Simulation summary

According to r2SCAN, a Ga atom (bonded to 4 O at 1.82 to 1.90 Å) (the higher in coupling of 2 such) in low-density amorphous structure of InGaZnO4 at 5.53 grams per cubic centimetre (quenched sample no. 7, free of defects) (remark: such values missed their lab check; a learned potential made the glass) has a C_Q(⁷¹Ga) of -17.9 MHz and an electric field gradient asymmetry parameter of 0.79.